Calculated properties

Zn3Al5 in Cmmm | TM | energy of formation 0.04 eV per atom
CaBePH in P3m1 | hybrid DFT (HSE06) | lowest optical phonon at the zone centre (negative if imaginary) 221.7 cm⁻¹
HgZn4Se3Te2 in Imm2 | Stillinger-Weber (force field) | lowest optical phonon at the zone centre (negative if imaginary) 43.41 cm⁻¹
Ga2NSb in Pmc21, at a pressure of 8 GPa | HSEsol+SOC | calculated band gap 0.00 eV
CsAuZnTe2 in Cmme | r2SCAN+D3(BJ)-ATM | static permittivity 10.3
BaSr2NiO4 in C2/c | r2SCAN+rVV10 | largest spin moment on one atom 1.368 μB | energy of mixing from Ba3NiO4 and Sr3NiO4 in the R-3c structure 19.57 meV/atom
CaMgGa3 in I-4m2 | PET-MAD-S 1.6 (machine-learned potential) | volume 20.6 Å³ per atom
V3Pd6Zn2Cd in Cmmm | DFT-PBEsol | density of states within about 0.4 eV of the Fermi level 0.686 states/eV per atom | shear modulus (Hill average) 79.13 GPa | Young's modulus (Hill average) 207.4 GPa | highest zone-centre vibration of the computed cell 277.1 cm⁻¹ | energy of mixing from VPd2Zn and VPd2Cd in the P4/mmm structure 13.66 meV/atom | Poisson's ratio (Hill average) 0.310
Ni9In2Sb in P-3m1 | DFT (r2SCAN) | energy of formation -0.07 eV per atom
ordered Co2AsPSe0.5S1.5 in P1 | PET-OMat-S (machine-learned potential) | transverse speed of sound in a polycrystal 4.080 km/s | elastic Debye temperature 553.9 K
TiW2Pt in Ama2 | DFT (r2SCAN) (remark: doubtful) | resistivity at 300 K 140.8 μΩ cm
IrB in Pnma | DFT-PBEsol | energy of formation -0.21 eV per atom